Computed values

We ran PBEsol on a sheet of LuNbS6 (+3% uniaxial strain in its plane, at right angles to a shortest lattice vector, other dimensions held) and found that its workfunction is 5.87 eV.
We ran PBE on a sheet of VGe2As (-0.5% biaxial strain in its plane) and found that its workfunction is 4.42 eV.
We ran optB86b-vdW on a freestanding sheet of GeSb2Se4 (+1.2% biaxial strain in its plane) (remark: doubtful) and found that its workfunction is 5.11 eV.
We ran PBE on a sheet of TiZrNTe2 (+0.75% biaxial strain in its plane) (remark: doubtful) and found that its workfunction is 4.41 eV.
When a freestanding sheet of HfSe8Sn2Zr is calculated with PBEsol (remark: doubtful), the workfunction is 5.81 eV.
We ran PBEsol on a freestanding sheet of C (remark: doubtful) and found that its workfunction is 4.31 eV.
When a freestanding sheet of Mn4Se3Te (-0.75% uniaxial strain along a shortest lattice vector) is calculated with PBEsol (remark: doubtful), the workfunction is 4.18 eV.
When a freestanding sheet of Se4SnZr (-0.75% biaxial strain in its plane) is calculated with PBEsol, the workfunction is 5.90 eV.
We ran r2SCAN+rVV10 on a freestanding sheet of HfSe2SnTe2 (remark: doubtful) and found that its workfunction is 5.64 eV.
We ran PBEsol on a sheet of Mo3Nb2VS12 (-3% biaxial strain in its plane) and found that its workfunction is 5.97 eV.
When a freestanding sheet of GaLiSSe is calculated with PBE (remark: doubtful), the workfunction is 5.82 eV.
When a freestanding sheet of Te2W (+4% uniaxial strain in its plane, at right angles to a shortest lattice vector, other dimensions held) is calculated with PBEsol, the workfunction is 4.51 eV.